{"compound": "Ti4GaC2Se", "space_group": "P-6m2", "method": "MACE-MPA-0 (machine-learned potential)", "incompressibility [GPa]": 154}
{"compound": "TiFe4In", "space_group": "F-43m", "method": "r2SCAN+rVV10", "remark": "doubtful", "atomic volume [A^3/atom]": 14}
{"compound": "Y2In2Ge2N", "space_group": "I4/mmm", "method": "PET-OMAD-S (machine-learned potential)", "remark": "without LO-TO splitting", "highest-frequency Γ mode without LO–TO splitting [cm-1]": 473}
{"compound": "MnZn", "space_group": "P4/mmm", "method": "MACE-MPA-0 (machine-learned potential)", "ΔH_f [eV/atom]": 0.0}
{"compound": "C32H30O8S2", "space_group": "P-1", "system": "pressure: 0.5 GPa", "method": "LDA", "remark": "doubtful: the k-points may have missed a band edge, or a crossing of bands", "electron effective mass m* [m_e]": 4.01}
{"compound": "Cs2PdS2", "space_group": "Cmc2_1", "system": "under biaxial strain of -3.6% in the (100) plane", "method": "r2SCAN", "avg. in-plane stress (+ = tension) [GPa]": -2.852}
{"compound": "Li2BeSnSe4", "space_group": "I-4", "system": "pressure: 1 GPa", "method": "DD-r2SCANH", "calculated E_gap [eV]": 3.3}
{"compound": "silver cyanide", "space_group": "R3m", "method": "GLLB-SC", "m_h* (harmonic average over directions) [m_e]": 1.737}